Computed values

Calculations on alpha-beryllium sulphate (-2% uniaxial strain along [110]) with PBEsol yield a static dielectric constant of 4.4. With PBE, we obtain for Na6PBi (P-6m2) a formation energy of -0.34 eV per atom. With PBEsol, we obtain for Cu2In2SnSb (P-4m2) a lattice constant a of 4.500 Å, a lattice constant c of 6.314 Å, a density of 7.755 g/cm³, a mean distance to the nearest neighbour of 2.747 Å, a shortest distance from In to its first shell of neighbours of 2.753 Å and a longest distance from In to its first shell of neighbours of 2.753 Å. Calculations on RuCoNiGe6 (#156) (+5.4% shear strain between [1-100] and [0001]) with PBEsol yield a calculated band gap of 0.00 eV.